At the PBE0 level, Ag2BiIn4SbSe4 (C222) shows a computed band gap of 0.5 eV.